Formula & Symmetry & Theory & Energy of the lowest non-ferromagnetic order relative to the ferromagnetic state [meV per magnetic atom] \\
\hline
Ba4Fe3HfO12 & No. 204 & DFT-r2SCAN & 11 \\
manganese orthogermanate & No. 122 & r2SCAN+U & -46 \\